Formula & Case & Functional & Midgap formation energy [eV] \\
\hline
wurtzite-stannite Ag$_{2}$ZnSiS$_{4}$ & Zn vacancy (V$_\text{Zn}$), Δμ at the growth limit of lowest defect ΔH$_{f}$ & r2SCAN with HSE06 band edges & 0.21 \\